First-principles data

According to r2SCAN meta-GGA, cobalt silicide (Co3Si) [Pm-3m, cubic] has a theoretical density of 7.820 g/cm3, an average nearest-neighbor distance of 2.487 angstrom, a length of lattice vector a of 3.517 angstrom and an average nearest-neighbor distance at the 12-coordinate Co site of 2.487 angstrom.